DFT results

Crystal, Space group, Case, Method, Maximum first-shell bond length around iodine [Å], ΔV/V [%]
InI, No. 63, 4 GPa, DFT (PBEsol), 3.254, -12.21